Simulation summary

Q: What does TPSS give for the Mo-W-Pt compound MoWPt<sub>10</sub> [No. 12] (remark: doubtful: it includes the strain energy of another functional's geometry)?
A: The energy of mixing from WPt5 and MoPt5 in the Cmmm structure is -0.422 meV/atom.